## B₆N₅Sb [Cm]
DFT-LDA results
N(E) within ~0.4 eV of EF: 0.148 states/eV per atom

## copper
LAK results
N(E) within ~0.4 eV of EF: 0.300 states/eV per atom

## Au2PdInSn4 [Pmn21], at 0.5 GPa
SCAN results
N(E) within ~0.4 eV of EF: 0.380 states/eV per atom

## Si6C5 [C2/m]
vdW-DF-cx results
N(E) within ~0.4 eV of EF: 0.236 states/eV per atom